LDA predicts that MoPAs (Cmc21) has a mean atomic volume of 15.3 Å^3/atom.
PBEsol predicts that BaPt3 (R-3m) has a bulk modulus of 88 GPa.